Relaxed structures from a DFT study of interstitial Be at the perfect screw dislocation in Si (Fd-3m)

They can include metastable forms and reference structures, such as a clean host or a free molecule. Learned potentials proposed many of the starting structures, and made any amorphous part.

The defect in the dipole's cell (BeSi576, charge +2), relaxed in r2SCAN:
577
Lattice="20.3435 -18.8596 1.9249 19.8426 18.8596 -1.9245 0 0 15.3992" pbc="T T T"
Si 28.873 9.837 -0.924
Si 26.631 6.735 -0.686
Si 13.28 8.961 -0.697
Si 26.644 9.084 -0.701
Si 13.276 6.605 -0.628
Si 15.5 9.763 -0.557
Si 24.409 13.011 -0.567
Si 17.759 5.871 -0.457
Si 24.42 5.925 -0.496
Si 19.97 9.035 -0.489
Si 22.189 9.843 -0.522
Si 15.503 12.121 -0.536
Si 22.188 12.201 -0.484
Si 17.721 12.924 -0.458
Si 19.976 6.679 -0.437
Si 22.22 2.758 -0.28
Si 17.788 3.517 -0.313
Si 17.706 15.279 -0.342
Si 19.917 16.096 -0.311
Si 30.82 3.722 -0.051
Si 19.861 18.448 -0.076
Si 13.57 -0.454 0.049
Si 15.734 0.361 -0.026
Si 39.078 0.377 -0.025
Si 5.601 0.442 0.071
Si 34.498 3.453 0.152
Si 28.781 0.504 0.338
Si 5.49 2.785 0.345
Si 24.635 -3.514 0.399
Si 13.503 -2.813 0.361
Si 26.856 -2.71 0.542
Si 11.317 -3.699 0.647
Si 7.721 3.509 0.6
Si 11.301 -6.018 0.726
Si 7.711 5.883 0.696
Si 29.137 -6.67 0.829
Si 9.925 6.651 1.045
Si 29.937 6.839 0.999
Si 9.922 9.016 0.963
Si 29.978 9.158 1.002
Si 9.046 -6.668 1.056
Be 32.514 2.493 1.106
Si 31.352 -5.899 1.163
Si 31.325 -3.516 1.245
Si 12.157 9.762 1.179
Si 12.206 2.675 1.347
Si 14.407 5.841 1.344
Si 27.712 6.038 1.252
Si 25.534 9.859 1.268
Si 25.539 12.222 1.313
Si 14.363 12.938 1.35
Si 33.542 -2.754 1.449
Si 6.765 -2.662 1.377
Si 27.552 3.719 1.402
Si 16.63 6.638 1.442
Si 23.309 6.709 1.437
Si 16.625 8.993 1.382
Si 23.31 9.065 1.39
Si 18.844 9.799 1.432
Si 4.547 -3.486 1.494
Si 14.425 3.483 1.494
Si 21.094 5.899 1.499
Si 18.84 12.154 1.461
Si 21.057 12.962 1.461
Si 10.288 -0.55 1.6
Si 18.909 2.73 1.647
Si 25.43 2.784 1.622
Si 21.118 3.544 1.637
Si 21.035 15.316 1.586
Si 33.456 -0.355 1.716
Si 35.711 0.351 1.837
Si 23.318 -0.397 1.934
Si 2.205 0.413 1.886
Si 12.407 0.352 1.884
Si 18.986 0.381 1.912
Si 25.48 0.421 1.869
Si 16.779 -0.434 1.958
Si 6.683 -0.337 2.017
Si 19.185 -16.132 2.145
Si 35.59 2.684 2.146
Si 21.389 -15.306 2.182
Si 21.267 -3.551 2.212
Si 16.831 -2.786 2.187
Si 21.352 -12.953 2.318
Si 19.079 -6.709 2.336
Si 21.299 -5.905 2.347
Si 14.619 -3.585 2.292
Si 23.477 -2.738 2.261
Si 4.368 3.574 2.272
Si 16.88 -12.236 2.359
Si 23.569 -12.149 2.397
Si 16.865 -9.873 2.418
Si 23.563 -9.792 2.434
Si 19.09 -9.067 2.374
Si 14.631 -5.939 2.422
Si 14.647 -13.044 2.458
Si 25.784 -6.632 2.511
Si 10.154 -2.771 2.514
Si 30.96 3.672 2.508
Si 12.401 -9.073 2.638
Si 25.783 -8.987 2.572
Si 12.416 -6.727 2.639
Si 28.026 -3.502 2.583
Si 8.82 2.868 2.645
Si 28.021 -5.869 2.697
Si 28.775 0.564 2.849
Si 31.109 6.002 2.812
Si 8.715 0.563 2.924
Si 11.059 5.848 3.038
Si 28.857 9.895 2.979
Si 32.5 -6.744 3.086
Si 7.928 -5.857 3.053
Si 7.945 -3.491 3.157
Si 30.234 -2.774 3.205
Si 28.799 2.872 3.164
Si 11.066 3.482 3.18
Si 13.282 6.633 3.226
Si 26.622 6.75 3.226
Si 13.274 8.996 3.153
Si 26.637 9.104 3.19
Si 15.498 9.784 3.278
Si 22.187 9.836 3.328
Si 15.491 12.146 3.287
Si 24.406 13 3.275
Si 34.691 -3.546 3.379
Si 17.754 5.862 3.392
Si 24.409 5.94 3.373
Si 19.971 6.672 3.412
Si 19.967 9.028 3.358
Si 22.186 12.192 3.363
Si 17.714 12.936 3.384
Si 36.918 -2.784 3.508
Si 3.4 -2.721 3.473
Si 15.564 2.695 3.478
Si 17.779 3.507 3.536
Si 24.38 3.588 3.539
Si 17.697 15.293 3.497
Si 19.909 16.104 3.534
Si 22.194 2.761 3.607
Si 36.878 -0.431 3.731
Si 26.744 -0.35 3.743
Si 3.252 -0.382 3.799
Si 15.606 0.354 3.834
Si 22.28 0.41 3.849
Si 32.459 0.395 3.783
Si 39.084 0.383 3.791
Si 19.845 18.455 3.785
Si 13.381 -0.459 3.932
Si 20.092 -0.41 3.868
Si 5.415 0.435 3.886
Si 22.504 -16.097 4.08
Si 17.994 -15.334 4.057
Si 17.946 -3.573 4.128
Si 20.156 -2.761 4.109
Si 30.367 -0.554 4.128
Si 24.624 -3.496 4.247
Si 13.49 -2.802 4.211
Si 5.485 2.793 4.192
Si 34.49 3.505 4.153
Si 18.007 -12.986 4.261
Si 24.688 -12.933 4.324
Si 20.231 -12.182 4.251
Si 20.215 -9.826 4.301
Si 22.439 -9.022 4.344
Si 15.752 -6.725 4.333
Si 22.431 -6.664 4.296
Si 17.97 -5.927 4.256
Si 32.258 2.718 4.281
Si 13.527 -12.23 4.441
Si 15.755 -9.082 4.361
Si 24.654 -5.858 4.392
Si 26.845 -2.677 4.366
Si 26.911 -12.152 4.498
Si 13.535 -9.875 4.506
Si 26.908 -9.798 4.512
Si 11.258 -3.519 4.463
Si 7.666 3.684 4.484
Si 11.261 -5.891 4.568
Si 7.67 6.002 4.561
Si 29.141 -6.69 4.684
Si 29.137 -9.048 4.758
Si 29.982 6.714 4.804
Si 9.926 9.02 4.814
Si 30.004 9.066 4.826
Si 9.034 -6.618 4.944
Si 9.922 6.663 4.889
Si 31.394 -6.025 5
Si 31.403 -3.704 5.065
Si 27.775 5.909 5.093
Si 12.155 9.77 5.056
Si 25.514 9.888 5.131
Si 6.775 -2.696 5.201
Si 12.217 2.647 5.226
Si 27.769 3.535 5.214
Si 14.407 5.83 5.191
Si 16.623 8.997 5.22
Si 25.522 12.239 5.176
Si 14.382 12.9 5.211
Si 4.554 -3.503 5.333
Si 33.583 -2.795 5.321
Si 14.435 3.468 5.349
Si 16.629 6.638 5.288
Si 23.298 6.717 5.299
Si 23.3 9.072 5.25
Si 18.846 9.801 5.278
Si 18.842 12.158 5.302
Si 21.062 12.967 5.306
Si 8.696 0.53 5.444
Si 25.548 2.785 5.434
Si 21.085 5.905 5.355
Si 21.044 15.324 5.425
Si 18.89 2.732 5.507
Si 21.093 3.551 5.506
Si 33.66 -0.428 5.608
Si 6.577 -0.372 5.722
Si 18.965 0.38 5.742
Si 25.671 0.44 5.688
Si 35.831 0.362 5.709
Si 16.776 -0.438 5.763
Si 23.449 -0.38 5.777
Si 2.207 0.412 5.777
Si 12.303 0.323 5.879
Si 19.129 -16.129 5.961
Si 21.357 -15.314 6.005
Si 16.822 -2.788 6.029
Si 35.657 2.701 6.017
Si 14.612 -3.594 6.137
Si 21.282 -3.535 6.066
Si 23.498 -2.722 6.12
Si 4.363 3.572 6.112
Si 21.351 -12.961 6.164
Si 16.883 -12.208 6.212
Si 23.572 -12.158 6.246
Si 19.097 -9.052 6.227
Si 19.089 -6.696 6.19
Si 21.309 -5.891 6.199
Si 14.659 -13.004 6.315
Si 16.874 -9.851 6.271
Si 23.561 -9.803 6.282
Si 14.63 -5.948 6.263
Si 25.788 -9.021 6.414
Si 12.406 -6.725 6.442
Si 25.78 -6.659 6.353
Si 28.001 -3.51 6.403
Si 8.827 2.752 6.351
Si 31.094 3.507 6.447
Si 12.401 -9.082 6.46
Si 28.005 -5.876 6.538
Si 10.163 -2.881 6.511
Si 31.133 5.868 6.627
Si 30.362 -0.584 6.65
Si 10.269 -0.575 6.782
Si 28.88 9.83 6.807
Si 7.906 -5.839 6.933
Si 30.252 -2.893 6.911
Si 11.04 5.842 6.881
Si 32.5 -6.735 6.983
Si 7.912 -3.48 7.05
Si 11.031 3.475 7.002
Si 26.64 6.735 7.02
Si 13.28 8.96 6.999
Si 26.647 9.084 7.006
Si 28.906 2.772 7.135
Si 13.276 6.605 7.07
Si 15.503 9.757 7.129
Si 15.509 12.11 7.139
Si 24.405 13.014 7.142
Si 34.721 -3.608 7.227
Si 17.757 5.877 7.246
Si 24.429 5.928 7.21
Si 19.966 9.038 7.213
Si 22.186 9.847 7.186
Si 22.183 12.204 7.219
Si 17.723 12.921 7.233
Si 3.418 -2.722 7.313
Si 15.576 2.703 7.342
Si 19.975 6.682 7.27
Si 17.714 15.274 7.342
Si 36.929 -2.796 7.365
Si 22.236 2.763 7.437
Si 17.784 3.522 7.399
Si 24.448 3.574 7.359
Si 19.922 16.095 7.38
Si 32.407 0.317 7.504
Si 36.9 -0.447 7.609
Si 19.872 18.447 7.609
Si 3.382 -0.378 7.655
Si 20.077 -0.407 7.696
Si 26.661 -0.375 7.723
Si 15.734 0.362 7.677
Si 22.284 0.41 7.655
Si 39.085 0.38 7.66
Si 13.57 -0.455 7.752
Si 5.605 0.438 7.767
Si 22.494 -16.094 7.913
Si 18.031 -15.335 7.926
Si 17.939 -3.567 7.975
Si 20.151 -2.757 7.954
Si 28.783 0.534 7.986
Si 5.489 2.783 8.035
Si 34.534 3.474 8.017
Si 18.013 -12.984 8.106
Si 20.232 -12.179 8.097
Si 20.221 -9.825 8.148
Si 22.433 -6.666 8.146
Si 17.964 -5.923 8.106
Si 24.639 -3.51 8.098
Si 13.503 -2.813 8.063
Si 24.69 -12.933 8.181
Si 15.751 -9.081 8.215
Si 22.442 -9.022 8.191
Si 15.744 -6.724 8.185
Si 24.656 -5.868 8.238
Si 26.861 -2.702 8.237
Si 32.326 2.63 8.198
Si 13.522 -12.226 8.293
Si 11.318 -3.701 8.35
Si 7.72 3.506 8.294
Si 26.904 -12.134 8.396
Si 13.523 -9.862 8.357
Si 26.904 -9.784 8.389
Si 11.303 -6.02 8.431
Si 7.709 5.879 8.394
Si 29.139 -6.681 8.528
Si 29.14 -9.044 8.609
Si 30.018 6.656 8.641
Si 9.923 6.646 8.744
Si 9.92 9.008 8.662
Si 30.026 9.021 8.673
Si 9.051 -6.673 8.778
Si 31.356 -5.92 8.863
Si 31.356 -3.547 8.945
Si 27.762 6.005 8.928
Si 12.156 9.749 8.88
Si 12.2 2.675 9.049
Si 27.773 3.688 9.032
Si 14.404 5.842 9.045
Si 25.54 9.852 8.975
Si 25.54 12.216 9.018
Si 6.762 -2.663 9.088
Si 16.625 6.643 9.143
Si 23.321 6.706 9.144
Si 16.619 9 9.083
Si 23.314 9.064 9.096
Si 18.84 9.802 9.134
Si 14.389 12.865 9.053
Si 4.542 -3.483 9.198
Si 33.605 -2.863 9.156
Si 14.419 3.484 9.197
Si 21.102 5.9 9.204
Si 18.835 12.156 9.162
Si 21.051 12.965 9.163
Si 10.286 -0.551 9.303
Si 25.583 2.789 9.284
Si 21.134 3.545 9.349
Si 21.03 15.319 9.287
Si 33.545 -0.533 9.384
Si 18.919 2.733 9.355
Si 35.748 0.335 9.535
Si 23.337 -0.386 9.634
Si 2.213 0.413 9.579
Si 12.404 0.351 9.585
Si 18.987 0.383 9.615
Si 25.504 0.429 9.565
Si 16.78 -0.434 9.66
Si 6.679 -0.337 9.722
Si 19.197 -16.126 9.799
Si 35.776 2.687 9.81
Si 21.396 -15.303 9.852
Si 21.275 -3.544 9.911
Si 16.83 -2.787 9.889
Si 21.351 -12.951 10.013
Si 19.086 -6.702 10.036
Si 21.305 -5.897 10.047
Si 14.618 -3.591 9.993
Si 23.486 -2.729 9.959
Si 4.372 3.574 9.961
Si 16.885 -12.22 10.06
Si 23.569 -12.148 10.094
Si 16.875 -9.862 10.12
Si 23.564 -9.792 10.131
Si 19.097 -9.058 10.075
Si 14.63 -5.946 10.123
Si 14.663 -13.027 10.157
Si 25.785 -6.633 10.208
Si 10.152 -2.774 10.217
Si 12.413 -9.093 10.337
Si 25.784 -8.988 10.27
Si 12.416 -6.744 10.34
Si 28.035 -3.506 10.273
Si 8.812 2.867 10.345
Si 31.185 3.46 10.346
Si 28.023 -5.874 10.392
Si 28.805 0.553 10.504
Si 31.174 5.824 10.497
Si 8.712 0.563 10.627
Si 11.055 5.846 10.739
Si 28.9 9.8 10.66
Si 32.504 -6.761 10.788
Si 7.933 -5.871 10.768
Si 7.946 -3.498 10.867
Si 30.251 -2.795 10.89
Si 28.942 2.844 10.873
Si 11.058 3.48 10.88
Si 13.279 6.63 10.928
Si 26.664 6.714 10.911
Si 13.272 8.992 10.858
Si 26.66 9.071 10.882
Si 15.499 9.772 10.994
Si 22.185 9.837 11.028
Si 15.495 12.128 11.012
Si 24.403 13 10.975
Si 34.744 -3.654 11.067
Si 17.751 5.866 11.092
Si 24.442 5.925 11.068
Si 19.97 6.674 11.111
Si 19.965 9.03 11.059
Si 22.183 12.194 11.064
Si 17.715 12.928 11.093
Si 36.942 -2.815 11.205
Si 3.395 -2.719 11.176
Si 15.56 2.694 11.177
Si 17.775 3.509 11.234
Si 24.482 3.572 11.212
Si 17.701 15.282 11.208
Si 19.909 16.1 11.244
Si 22.261 2.762 11.297
Si 36.923 -0.463 11.407
Si 26.776 -0.35 11.431
Si 32.587 0.197 11.42
Si 3.246 -0.379 11.502
Si 15.603 0.352 11.533
Si 22.294 0.411 11.548
Si 39.117 0.37 11.488
Si 19.847 18.449 11.498
Si 13.378 -0.463 11.632
Si 20.102 -0.406 11.568
Si 5.409 0.438 11.588
Si 22.511 -16.097 11.76
Si 18.115 -15.338 11.755
Si 17.95 -3.572 11.828
Si 20.161 -2.758 11.807
Si 30.407 -0.565 11.77
Si 34.738 3.495 11.784
Si 24.632 -3.493 11.942
Si 13.488 -2.808 11.911
Si 32.646 2.499 11.893
Si 5.475 2.795 11.894
Si 18.019 -12.988 11.957
Si 24.687 -12.934 12.021
Si 20.236 -12.177 11.952
Si 20.223 -9.821 12
Si 22.445 -9.018 12.043
Si 15.754 -6.729 12.034
Si 22.436 -6.66 11.995
Si 17.972 -5.927 11.956
Si 13.544 -12.245 12.139
Si 15.759 -9.086 12.064
Si 24.659 -5.855 12.09
Si 26.854 -2.676 12.055
Si 26.909 -12.155 12.197
Si 13.541 -9.891 12.212
Si 26.906 -9.801 12.211
Si 11.256 -3.53 12.162
Si 7.659 3.684 12.185
Si 11.263 -5.906 12.265
Si 7.668 6.002 12.261
Si 29.137 -6.698 12.382
Si 29.134 -9.054 12.458
Si 30.032 6.58 12.523
Si 9.924 9.02 12.515
Si 30.033 8.973 12.535
Si 9.055 -6.684 12.634
Si 9.919 6.663 12.59
Si 31.389 -6.042 12.7
Si 31.4 -3.726 12.762
Si 27.795 5.881 12.805
Si 12.153 9.769 12.76
Si 25.522 9.875 12.814
Si 6.77 -2.692 12.9
Si 12.212 2.646 12.925
Si 27.865 3.517 12.927
Si 14.405 5.828 12.892
Si 16.623 8.994 12.933
Si 23.306 9.065 12.94
Si 25.527 12.229 12.865
Si 14.377 12.892 12.941
Si 4.55 -3.502 13.034
Si 33.627 -2.943 12.997
Si 14.431 3.466 13.048
Si 21.09 5.902 13.046
Si 16.627 6.636 12.992
Si 23.307 6.708 12.984
Si 18.844 9.8 12.982
Si 18.842 12.156 13.01
Si 21.061 12.967 13.01
Si 8.693 0.531 13.146
Si 25.615 2.774 13.147
Si 21.043 15.323 13.134
Si 33.761 -0.626 13.238
Si 18.9 2.73 13.191
Si 21.11 3.548 13.179
Si 6.572 -0.369 13.424
Si 35.876 0.308 13.385
Si 18.966 0.379 13.437
Si 25.697 0.428 13.384
Si 16.776 -0.44 13.461
Si 23.464 -0.38 13.476
Si 2.207 0.412 13.486
Si 12.301 0.322 13.577
Si 19.213 -16.139 13.655
Si 21.41 -15.315 13.71
Si 16.821 -2.79 13.728
Si 35.804 2.659 13.667
Si 14.611 -3.599 13.836
Si 21.287 -3.534 13.765
Si 23.504 -2.723 13.817
Si 4.365 3.574 13.825
Si 21.359 -12.96 13.864
Si 16.891 -12.212 13.916
Si 23.576 -12.155 13.946
Si 19.102 -9.052 13.928
Si 19.091 -6.696 13.89
Si 21.312 -5.89 13.898
Si 14.671 -13.026 14.015
Si 16.88 -9.855 13.974
Si 23.564 -9.8 13.981
Si 14.627 -5.955 13.963
Si 25.791 -9.019 14.114
Si 12.403 -6.736 14.143
Si 25.78 -6.657 14.053
Si 27.995 -3.506 14.096
Si 8.823 2.754 14.053
Si 12.401 -9.097 14.156
Si 28.005 -5.874 14.235
Si 10.163 -2.883 14.206
Si 30.322 -0.571 14.286
Si 32.522 2.493 14.304
Si 10.267 -0.578 14.479
Si 31.109 5.942 14.525
Si 7.911 -5.854 14.605
Si 30.244 -2.881 14.594
Si 11.04 5.842 14.581
Si 32.495 -6.736 14.69
Si 7.914 -3.491 14.734
Si 11.03 3.475 14.702
Si 34.713 -3.612 14.97
Si 3.416 -2.721 15.017
Si 32.446 0.22 14.997
Si 15.579 2.702 15.034
Si 28.721 2.766 15.029
Si 24.429 3.569 15.033
Si 36.925 -2.806 15.077
Si 36.895 -0.457 15.324
Si 22.283 0.405 15.348
Si 3.379 -0.378 15.362
Si 20.076 -0.41 15.392
Si 26.657 -0.386 15.435
Si 22.499 -16.095 15.636
Si 18.132 -15.343 15.626
Si 17.938 -3.57 15.673
Si 20.15 -2.76 15.652
Si 18.023 -12.992 15.806
Si 20.239 -12.18 15.799
Si 20.223 -9.826 15.849
Si 22.432 -6.668 15.846
Si 17.962 -5.926 15.804
Si 24.691 -12.931 15.883
Si 15.746 -9.086 15.914
Si 22.444 -9.023 15.892
Si 15.741 -6.727 15.885
Si 24.655 -5.871 15.939
Si 13.513 -12.237 16.006
Si 26.906 -12.13 16.097
Si 13.515 -9.864 16.06
Si 26.905 -9.78 16.09
Si 29.141 -9.036 16.31
